First-principles data

LiOsP2O6 (R3m) by PBEsol => magnetization M 0.30 μB/atom
LaZrAgN (Cmcm) by r2SCAN => a 3.513 Å, b lattice parameter 19.65 Å, c-axis lattice parameter 4.552 Å, ρ_calc 7.439 g cm⁻³, average nearest-neighbor distance 2.509 Å, min. Zr–1NN distance 2.268 Å